First-principles data

According to r2SCAN+U, BaMn(SO4)2 [P321] (remark: the magnetic order is undecided) has a magnetic moment per atom of 0.42 Bohr magnetons per atom.
According to DFT-r2SCAN, Ca3B2N4 [R-3m] has a magnetic moment per atom of 0.00 Bohr magnetons per atom.
At the DFT-r2SCAN level, ScMn6Sn7 [R3m] shows a magnetic moment per atom of 0.00 Bohr magnetons per atom.
At the DFT-r2SCAN level, Pt9Al intermetallic [P-62m] shows a magnetic moment per atom of 0.00 Bohr magnetons per atom.
According to DFT-r2SCAN, Ca9As2Se6 [P-31m] has a magnetic moment per atom of 0.00 Bohr magnetons per atom.
According to r2SCAN+rVV10, Al17O21N3 [Cm] has a magnetic moment per atom of 0.00 Bohr magnetons per atom.
At the r2SCAN+rVV10 level, the lithium aluminum sulfide LiAlS2 [P-4m2] shows a magnetic moment per atom of 0.00 Bohr magnetons per atom.
According to DFT-HSE06, BiGa(BO3)2 [R-3] has a magnetic moment per atom of 0.00 Bohr magnetons per atom.
At the DFT-r2SCAN level, trigonal YOF shows a magnetic moment per atom of 0.00 Bohr magnetons per atom.
According to r2SCAN+rVV10, Sr3BSbN2 [P212121] has a magnetic moment per atom of 0.00 Bohr magnetons per atom.
At the r2SCAN+rVV10 level, LiCu4Mg9BeGa5Te20 [I-4] shows a magnetic moment per atom of 0.00 Bohr magnetons per atom.
At the r2SCAN+rVV10 level, NaMg23ON7F24 [P4mm] shows a magnetic moment per atom of 0.00 Bohr magnetons per atom.
At the DFT-r2SCAN level, Ca5Pt3 intermetallic [P63/mcm] shows a magnetic moment per atom of 0.00 Bohr magnetons per atom.
At the DFT-r2SCAN level, Ti3Al25 [R-3m] shows a magnetic moment per atom of 0.00 Bohr magnetons per atom.
At the DFT-r2SCAN level, HfRu(CN)6 [Fm-3m] shows a magnetic moment per atom of 0.00 Bohr magnetons per atom.
At the DFT-r2SCAN level, the titanium thallium boride Ti3Tl2B4 [R-3m] shows a magnetic moment per atom of 0.00 Bohr magnetons per atom.
At the DFT-r2SCAN level, Ta2Ni23CuIn4Te4 [Amm2] shows a magnetic moment per atom of 0.00 Bohr magnetons per atom.
At the DFT-r2SCAN level, the barium nickel titanium oxide Ba2NiTiO6 [R3m] shows a magnetic moment per atom of 0.00 Bohr magnetons per atom.
At the HSE06+D3 level, the sodium hafnium chloride Na2HfCl6 [R-3] shows a magnetic moment per atom of 0.00 Bohr magnetons per atom.
According to r2SCAN+rVV10, the cobalt telluride CoTe2 [P-3m1] has a magnetic moment per atom of 0.00 Bohr magnetons per atom.
According to r2SCAN+rVV10, Hg2TeSe [Pmn21] has a magnetic moment per atom of 0.00 Bohr magnetons per atom.
According to r2SCAN+rVV10, PdSb2(PO4)2(P2O7)2 [R-3] has a magnetic moment per atom of 0.00 Bohr magnetons per atom.
According to DFT-r2SCAN, BaHfZrOs3PtAl2 [Pmmn] has a magnetic moment per atom of 0.00 Bohr magnetons per atom.
According to DFT-r2SCAN, the tin molybdenum oxide Sn2Mo3O8 [R3m] has a magnetic moment per atom of 0.00 Bohr magnetons per atom.
At the r2SCAN+rVV10 level, Hf3Ge2As4 [Pnma] shows a magnetic moment per atom of 0.00 Bohr magnetons per atom.
At the DFT-r2SCAN level, Cr4C3 [C2/m] shows a magnetic moment per atom of 0.00 Bohr magnetons per atom.
At the HSE06+D3 level, CdZn3(OH)Se3Cl [P21/m] shows a magnetic moment per atom of 0.00 Bohr magnetons per atom.
According to DFT-r2SCAN, Sc8As3Se4 [C2/m] has a magnetic moment per atom of 0.00 Bohr magnetons per atom.
At the DFT-HSE06 level, Pd16Se7 [I-43m] shows a magnetic moment per atom of 0.13 Bohr magnetons per atom.
According to DFT-r2SCAN, Ir5HgSn6 intermetallic [P-3m1] has a magnetic moment per atom of 0.00 Bohr magnetons per atom.
According to DFT-r2SCAN, Hf3AsS3 [P63/m] has a magnetic moment per atom of 0.00 Bohr magnetons per atom.
According to r2SCAN+rVV10, the tungsten rhenium sulfide W18ReS35 [P3m1] has a magnetic moment per atom of 0.00 Bohr magnetons per atom.